{"formula": "HfO5W", "sg": "Pmn2_1", "case": "(010) plane strained biaxially by +1%", "xc": "RPBE", "hole effective mass (harmonic mean over directions) [m_0]": 3.304}